Computed values

## In3AgLa2 in Cm
r2SCAN results
electron occupation of the 5s subshell per indium atom: 1.1
barycentre of the filled part of the In 5s band referenced to the Fermi energy: -5.78 eV
electron occupation of the 5p subshell per indium atom: 2.2
barycentre of the filled part of the In 5p band referenced to the Fermi energy: -2.16 eV

## P4O6Se in P2_1/c
r2SCAN+rVV10 results
cell volume per atom: 16.0 Å³/atom

## AgNiScF6 in P-31c
r2SCAN+U shifted to the HSE06 gap results
photon energy hν at the 1 per micron onset of direct absorption: 5.40 eV
theoretical onset energy in excess of the band gap Eg: 0.41 eV
photon energy hν at the 10 per micron onset of direct absorption: 6.35 eV
α_dir(589 nm): 0.00 per μm
theoretical maximum power conversion efficiency of a 0.5 μm thick solar cell from direct absorption: 0.0 %

## Ag5Mg6Ge in P2/m
r2SCAN results
ε″ (interband, 3 eV): 5.9
ε″ (interband, 5 eV): 2.7

## Ga2V4CN in P-3m1
r2SCAN results
cell volume per atom: 11.6 Å³/atom

## Li4Al3Ge3O12Cl in P-43n
r2SCAN results
distance between the nearest aluminum and oxygen atoms: 1.75 angstrom
distance between the nearest germanium and oxygen atoms: 1.75 angstrom
distance between the nearest lithium and oxygen atoms: 2.00 angstrom
distance between the nearest lithium and chlorine atoms: 2.56 angstrom

## Zr4C2SbP in P-6m2
r2SCAN results
reflectance at 450 nm: 40 %
reflectance at 550 nm: 48 %
reflectance at 633 nm: 56 %
reflectance at 650 nm: 56 %

## Al3Au4CuSr2 in P-4m2
r2SCAN results
abs. cross section per particle volume (small sphere in water, 400–700 nm): 26 μm²/μm³
abs. cross section per particle volume (small sphere in water, 700–1350 nm): 3.9 μm²/μm³

## KNaMgO2 in C2/c
r2SCAN shifted to the HSE06 gap results
index of refraction along b at a wavelength of 589 nm: 1.65
refractive index for 589 nm light polarised at an angle of 53° to the a-axis: 1.65
n(589 nm) at 17° from c: 1.66

## Fe6Ti5Sc in Immm
r2SCAN results
average Bader charge of Sc: 1.39 e
average Bader charge of Ti: 1.29 e
average Bader charge of Fe: -1.31 e

## Al2CoMn in I4/mmm
r2SCAN results
ħω_p (intraband, unscreened): 3.08 eV
lowest bare plasma energy over all polarisations: 2.45 eV
lowest plasmon frequency: 18.69 eV
solar absorptance of an opaque sample: 46 %
T_lum (film thickness 10 nm): 20 %
hyperbolic bandwidth: 0.00 eV

## In3Sc2ErSe6 in C2/m
r2SCAN+rVV10 results
valence-band separation Ev1 − Ev2: 1.52 eV